initially clean buckled-dimer Si(100)-p(2×2) with 10.2 Cl atoms added per nm², one impact of a neutral 25 eV Ar atom, incident along the normal, aimed at a point 0.1 Å from the middle of the widest gap between the top atoms, on a line that passes 0.29 Å from Cl 1.1 Å below the top and 0.60 Å from Si 3.0 Å below the top, slab at 0 K, depths below the host's highest atom, negative above it
functional: r²SCAN molecular dynamics
remark: one trajectory, not a mean
gain in potential energy (at 350.9 fs): 12.58 eV
gain in potential energy (at 434.9 fs): 10.61 eV

α-quartz SiO2(10-10) with 7.6 vicinal silanols per nm², recoil ejection of OH from the surface, individual trajectory after a 7.778 eV surface-normal kick toward the vacuum on OH as a whole, linked to the slab by 1 O–Si bond, its O located 0.01 Å below the uppermost atom, 1.31 nm² cell at 0 K
functional: r²SCAN molecular dynamics
gain in potential energy (at 5.97 fs): 1.74 eV
gain in potential energy (at 13.09 fs): 3.77 eV
gain in potential energy (at 21.87 fs): 5.25 eV
gain in potential energy (at 33.87 fs): 6.02 eV
gain in potential energy (at 48.87 fs): 6.57 eV
gain in potential energy (at 66.87 fs): 6.81 eV